Computed values

At the HSE06 (relaxed in HSE06) level, the O-site F dopant in amorphous InGaZnO (In/Ga/Zn = 3/1/2) (O site with d(O–Ga) = 1.90 Å and d(O–In) = 2.04, 2.20 Å in the defect-free cell) (remark: a learned potential made the glass; not checked against measurements; one site in one model) shows a transition level below conduction band (+1/-1) of -0.90 eV. According to r²SCAN, wurtzite-type GaN with ytterbium substituted on 8.33% of the cation sites (0 GPa, Ga44Yb4N48 quasirandom supercell, single configuration) (remark: not checked against measurements) has a lattice constant a of 3.231 Å and a lattice constant c of 5.217 Å. At the scalar-relativistic MP2 level, an isolated system of one neutral carbon atom and one neutral osmium atom (lowest-lying state found, classical elastic scattering, repulsive part of the interaction, vs. relative kinetic energy) (remark: not checked against measurements; less sure, as one determinant describes the pair poorly) shows a momentum-transfer cross section (at 300 eV) of 1.58 Å², a momentum-transfer cross section (at 1000 eV) of 0.800 Å² and a momentum-transfer cross section (at 3000 eV) of 0.376 Å². According to PBE0-D3(BJ)//ωB97X-D3(BJ), the gas-phase ion-pair formation e⁻ + Hhfac → CF3C(O)CHC(CF2)OH⁺ + F⁻ + e⁻ (parent molecule: hexafluoroacetylacetone (enol)) (remark: not checked against measurements) has a thermochemical threshold energy at 0 K of 10.01 eV. According to r2SCAN on r2SCAN+rVV10 geometries, an N atom (bonded to 2 H and N; donating an H bond to O) of intact adsorbed N2H4 on amorphous Al2O3 with 7.2 OH per nm² (coverage 0.90 per nm²) (remark: one small patch, and a learned potential made the glass; the surface is metastable, as it has a lower form) has a Bader charge of N (ground state) of -0.80 e, a Bader charge of N (with the core hole, counting its charge) of -0.93 e and an adsorbate's gain of Bader electrons with the core hole (which overstates the charge transfer) of 0.13. According to transition-state theory on r2SCAN+rVV10, H2O adsorbed on a full inhibitor layer of HCOOH (bound by HCOOH → CHO2* + ½ H2; 7.6 per nm²) on clean (0001) surface of ruthenium (A = 1.57 nm², P = 10 Pa) (remark: this method missed its lab check on layers' densities and losses) has a log10 of the equilibrium fractional coverage by the intact molecule, ignoring reactions (250 °C) of -3.2. According to HSE06 on r2SCAN geometries, an In atom (bonded to 6 O at 2.08 to 2.25 Å) in amorphous In-Ga-Zn oxide (In:Ga:Zn = 1:4:1) (defect-free, quenched sample 2) (remark: such values missed their lab check, which had only other elements; a learned potential made the glass) has a quadrupole coupling C_Q of ¹¹⁵In of 163 MHz. According to PBEsol on rescaled r2SCAN geometries, the Cu-C pair (Cu on Ir's site and interstitial C) in Ir [Fm-3m] (108-site supercell) (remark: not checked against measurements) has a binding energy (of the most stable configuration found, positive if they attract) of 0.389 eV. According to rev-vdW-DF2, a 3-layer stack of MoSi2N4 in AbBcBbA BaAcAaB AbBcBbA stacking (stacking written from the bottom layer up, anion sites capitalized) (remark: not checked against measurements) has a mean electrostatic potential at layer 2's atoms minus layer 1's (from the bottom) of 5.4 mV and a mean electrostatic potential at layer 3's atoms minus layer 2's (from the bottom) of -5.4 mV. At the transition-state theory on ωB97M(2)//PBE0-D3(BJ) level, the gas-phase reaction Co(acac)3 + NH3 → Co(NH2)(acac)2 + Hacac (acac: acetylacetonato) (remark: not checked against measurements; the saddle lies below the separated products; a ground state's spin is unsure; the products need a change of spin; a lower saddle may have been missed; the barrier from the reactants' complex may be much higher) shows a log10 of the rate per molecule in s⁻¹ under 100 Pa of the co-reactant (200 °C) of -9.6, a log10 of the rate per molecule in s⁻¹ under 100 Pa of the co-reactant (300 °C) of -7.4 and a log10 of the rate per molecule in s⁻¹ under 100 Pa of the co-reactant (400 °C) of -5.8. According to HSE, Co on C's site in 3C-SiC [F-43m] (with the pure elements as reservoirs) (remark: a hybrid suits this metal reservoir poorly; not checked against measurements) has a formation energy with Fermi level in mid gap of 4.01 eV, a most stable charge with Fermi level in mid gap of 1 e, a formation energy with Fermi level at valence band top (charge +2) of 2.15 eV and a formation energy with Fermi level at valence band top (charge +1) of 2.90 eV. At the transition-state theory on optB88-vdW//r2SCAN+rVV10 level, the reaction MoO2Cl2 → MoO2Cl* + Cl* at a full inhibitor layer of butanal (bound by butanal → C4H7O* + ½ H2; 5.6 per nm²) on pristine (100) surface of TiN (A = 1.78 nm², P = 10 Pa) (remark: not checked against measurements; from a constrained structure, not a true saddle; its electronic state is in doubt; the product can fall back, so it assumes a further step that takes 1 s; the top may be a constrained point on the way into the layer; with estimated vibrations) shows a log10 of the net rate per site in s⁻¹, ignoring competing reactions (250 °C) of -6.0, a log10 of the net rate per site in s⁻¹, ignoring competing reactions (400 °C) of -7.9 and a log10 of the net rate per site in s⁻¹, ignoring competing reactions (550 °C) of -9.0. According to transition-state theory on r2SCAN+rVV10, the reaction O-H* + Hf(MeCp)2Me(OMe) → O-Hf(MeCp)2(OMe)* + CH4 (Hf(MeCp)2Me(OMe) = methoxo(methyl)bis(methylcyclopentadienyl)hafnium) on a-Ta2O5 with an OH site density of 4.7 sites/nm² (A = 1.27 nm², P = 10 Pa) (remark: this method missed its lab check on sticking probabilities; one patch of a glass that a learned potential made; the adsorbed molecule has a nearly broken bond; the slab has a lower form) has a log10 of the net rate per site in s⁻¹, ignoring competing reactions (150 °C) of 4.1, a log10 of the net rate per site in s⁻¹, ignoring competing reactions (250 °C) of 4.1, a log10 of the net rate per site in s⁻¹, ignoring competing reactions (350 °C) of 4.0 and a log10 of the net rate per site in s⁻¹, ignoring competing reactions (450 °C) of 3.7. At the PBEsol ΔSCF on HSE06 geometries level, an N atom (bonded to 1 N at 1.61 Å and 3 Si at 1.74 to 1.99 Å; 1.6 Å from the defect's centre; 4.7 Å into the amorphous Si3N4 from the interface at the metal face (0001) of Al0.25Ga0.75N) at an N dangling bond (backed by two Si) (charge +1; 3.5 Å into the amorphous Si3N4 from the interface at the metal face (0001) of Al0.25Ga0.75N) in a stack of Si3N4 on the polar faces of Al0.25Ga0.75N (remark: atoms' shifts narrowly missed their lab check; one small model of the interface; includes this model's interface dipole) shows a core-level N 1s binding-energy shift (relative to the mean line inside the Al0.25Ga0.75N without the defect) of 2.72 eV, an initial-state part of the N 1s shift (relative to the mean line inside the Al0.25Ga0.75N without the defect) of 2.71 eV and a final-state (screening) part of the N 1s shift (relative to the mean line inside the Al0.25Ga0.75N without the defect) of 0.01 eV. According to BEEF-vdW on rescaled rev-vdW-DF2 geometries, the W_Si defect in the topmost plane of the Si-terminated (111) surface of NiSi2 (W displaced from the lattice site after relaxation) (remark: the same calculation in rev-vdW-DF2 missed its lab check on pure metals) has a substitution energy (W taken from solid W, Si returned to solid Si) of 0.88 eV and a segregation energy (from the like site 4.6 Å deep, negative if this site is favored) of -0.40 eV. At the LAK on r2SCAN geometries level, a Zn atom (neighbours O at 1.90, 1.91, 1.92 and 2.43 Å; nearest metal Ga at 2.96 Å; 4.39 Å from the defect) at an O vacancy (charge +1; the missing O was bonded to 3 Ga; nearest metals Ga at 1.6 Å, Ga at 1.9 Å, Ga at 2.4 Å, Zn at 3.5 Å and Zn at 3.7 Å) in amorphous Ga-Zn-O with Ga:Zn = 1:2 (remark: a learned potential made the glass; this form is never the stable one in HSE06) shows a net s spin on the atom (in its PAW sphere) of 0.002 electrons, a net p spin on the atom (in its PAW sphere) of 0.003 electrons and a net d spin on the atom (in its PAW sphere) of 0.002 electrons. According to r2SCAN with HSE06 band edges, Rh_{Mg} in rocksalt MgO (at the chemical-potential limit giving the lowest formation energy, Δμ(Rh) = 0 eV, Δμ(Mg) = -4.43 eV (elemental references)) (remark: an unsure finite-size correction; not checked against measurements) has a formation energy with Fermi level at valence band top (charge +3) of -3.41 eV. At the PBEsol on HSE06 geometries level, Mn_{Ga} in alpha-GaN (charge -1, spin 5/2, about C3v symmetry, nucleus: Ga with 4 N at 1.95 Å, 5.18 Å from the atom with the most spin) (remark: the isotropic part lacks core polarization) shows an isotropic ⁶⁹Ga hyperfine coupling a of 3.84 MHz and an axial ⁶⁹Ga hyperfine coupling b (A∥ = a + 2b) of 0.27 MHz. According to RPBE ΔSCF on r2SCAN+rVV10 geometries, a Sn atom (in C6H18N3Sn; bonded to 3 N, and to Co and 2 Si of the surface) of reacted Sn(NMe2)4 (split into C6H18N3Sn (on Co and Si) and C2H6N (on Si)) on clean CoSi2(111) with the surface stacking sequence Si/Co/Si (coverage = 0.91/nm2) (remark: not checked against measurements; other products may be lower) has a core-level Sn 3d5/2 binding-energy shift (relative to Sn bonded to 4 N in gaseous Sn(NMe2)4, after adding the adsorbate-free surface's work function) of -0.30 eV. According to r²SCAN, an H atom (neighbours Zn at 1.67 Å (which has 4 O), In at 2.19 Å (5 O); nearest O at 2.17 and 2.40 Å) with the most spin in its sphere at interstitial H (charge 0; as H on metal; nearest metals Zn at 1.7 Å, In at 2.2 Å, Zn at 2.4 Å, Zn at 2.6 Å and Zn at 3.2 Å) in amorphous In-Ga-Zn oxide (In:Ga:Zn = 1:1:2) (remark: a learned potential made the glass; the structure isn't a minimum in HSE06; this form is never the stable one in HSE06) has a net s spin on the atom (in its PAW sphere) of 0.187 electrons. According to HSE, C_{O} in rutile GeO2 [P4_2/mnm, No. 136] (zero net charge) has an on-site force constant of C (softest direction) of 10.1 eV/Å², an on-site force constant of C (intermediate direction) of 22.6 eV/Å² and an on-site force constant of C (stiffest direction) of 35.5 eV/Å². At the r2SCAN+rVV10 level, polar o-Hf0.5Zr0.5O2 with 12.5% of the cations replaced by C (0 GPa, Hf14Zr14C4O64 quasirandom supercell, single configuration, single domain, 1-axis on the long axis, 3-axis on the polarization vector as defined from cubic fluorite) (remark: not checked against measurements; uncertain, as one strain is very soft) shows a piezoelectric constant d31 of 1.6 pm/V, a piezoelectric constant d32 of -4.3 pm/V, a piezoelectric constant d15 of -1.2 pm/V and a piezoelectric constant d24 of 9.5 pm/V. According to rev-vdW-DF2//r2SCAN+rVV10, the reaction H* + H* → H2(g) (recombinative desorption) at the two atoms of one dimer (Si-H and Si-H) on otherwise clean Si(001)-2×1, calculated in a cell of four dimers (lateral cell area of 1.18 nm²) (remark: not checked against measurements) has a reaction energy (to the separated products) of 1.83 eV, a reaction energy (to the adsorbed products, before desorption) of 1.76 eV and a desorption energy of the gaseous product of 0.07 eV. According to HSE06//r2SCAN+rVV10, the reaction OH(surface) + 1/2 F2(g) → F(surface) + 1/2 O2(g) + 1/2 H2(g) on F-modified α-quartz SiO2(0001) with F in place of 0.7 OH per nm², on a surface of 9.7 geminal silanols per nm² (A = 1.44 nm² per surface cell) (remark: not checked against measurements) has a mean reaction energy (from zero up to this coverage) of -0.42 eV. At the a collision-limit estimate on ωB97M(2)//PBE0-D3(BJ) with Lindemann falloff level, the gas-phase reaction Al(iPr-amd)(C2H5)2 → Al(CH3CH(CH3)NC(CH3)NCHCH3)(C2H5)2 + CH3 (iPr-amd: N,N'-diisopropylacetamidinate) (remark: not checked against measurements) shows a log10 of an upper bound on the rate constant in s⁻¹ (300 °C, in 100 Pa of N2) of -10.6. According to HSE, Cu_{Ga} in monoclinic Ga2O3 (on Ga bonded to 6 O at 2.00 Å on average, magnetization 3 μB per cell at charge +1 and 2 μB per cell at charge 0) (remark: the host also self-traps holes; from an extrapolated curve; such barriers missed their lab check, and real ones can be far lower) has a Marcus capture barrier (hole capture at charge 0) of 0.12 eV. At the ωB97X-D3(BJ) level, gaseous Se(NMe2)2⁻ (doublet, anion of: bis(dimethylamido)selenium) (remark: the ion is at best metastable) shows a Se-N distance (center to ligand) of 2.060 Å and a N-Se-N angle of 153 degrees. According to ωB97M-V/SMD//B3LYP-D4, the HF-promoted aqueous hydrolysis of the Si-Si bond of Si(SiH3)F2-SiH3 (Si cluster model) (3 added explicit waters, c(etchant) = 1 mol/L, associative path instead of the lowest path located) (remark: this method missed its lab check) has a Gibbs energy barrier at 25 °C (largest rise from the reactants or any minimum reached first) of 100.1 kJ/mol. According to r2SCAN-D4//ωB97X-D3(BJ), gaseous TiS (name: titanium monosulfide) (remark: the singlet is spin-contaminated, so the true gap is probably about twice this) has an electronic energy of the singlet relative to the triplet of 0.42 eV. According to DD-RSH-CAM, Sn_{Ga} in CuAu-ordered Ga0.5Al0.5As [P-4m2, No. 115] (atomically ordered alloy) has a distance from the Sn atom to its nearest neighbour, As (charge +1) of 2.58 Å, a displacement of the Sn atom from the lattice site (charge +1) of 0.01 Å, a distance from the Sn atom to its nearest neighbour, As (charge 0) of 2.64 Å, a displacement of the Sn atom from the lattice site (charge 0) of 0.15 Å, a distance from the Sn atom to its nearest neighbour, As (charge -1) of 2.63 Å and a displacement of the Sn atom from the lattice site (charge -1) of 1.03 Å. At the r2SCAN on r2SCAN+rVV10 geometries level, a surface N atom (bonded to 2 H and Si, and to Si of the adsorbate; level with the adsorbate-free surface's top heavy atom) beside intact adsorbed SiF4 on NH2- and NH-covered beta-phase Si3N4(0001) (6.0 and 6.0 per nm², respectively) (coverage = 0.67/nm2) shows a Bader charge of N (ground state) of -1.71 e and a Bader charge of N (with the core hole, counting its charge) of -1.52 e. At the rev-vdW-DF2 with HSE06 band edges level, Sb_{Zr} in ordered Hf0.5Zr0.5O2 [Cmmm, No. 65] (atoms exchanged with reservoirs of the pure elements) (remark: not checked against measurements) shows a formation energy with Fermi level in mid gap of 6.49 eV and a most stable charge with Fermi level in mid gap of 1 e.